| Formula | Space group | System | measured | Method | Remark | Result |
|---|---|---|---|---|---|---|
| HgO | C2/c | neutral Hg vacancy, 36-atom cell, Hg-rich | - | DFT (LDA) | doubtful: it includes the strain energy of another functional's geometry | E_form 2.2 eV |
| WFeMn2O6 | R3 | neutral Mn antisite on the W site, 40-site supercell, all Δμ = 0 relative to the elemental phases | - | DFT-PBEsol | - | E_form 0.6 eV |
| MnCu3Te4 | P-43m | neutral Cu-on-Mn antisite, 32-atom cell | - | hybrid DFT (HSE06) | - | maximum atom-resolved spin moment 4.077 Bohr magnetons |
| RuCoNi | Pmm2 | (010) surface, 8.9 Å film | - | DFT-PBEsol | - | net magnetic moment μ 0.6 μB/atom |
| dizinc stannate(110) | Cmmm | slab thickness = 9.6 Å | Zn2SnO4 (Fd-3m): electron affinity = 4.33 eV | DFT (LDA) | - | CBM depth below vacuum 5.5 eV |
| ZrMo2Se4Te2 | - | sheet | - | DFT (LDA) | - | D(E) averaged from about 0.4 eV below to about 0.4 eV above E_F 0.455 states/eV per atom |
| Zr3TiVN5 | Imm2 | - | - | DFT (r2SCAN) | not the ground state | net magnetic moment μ 0.2 μB/atom |
| Al3RuNb2 | - | film with its surfaces parallel to the (10-10) planes, around 13 Å in thickness, indices relative to the ordered structure's axes, outermost Al exchanged for Ge | - | DFT-PBEsol | - | vacuum work function 4.1 eV |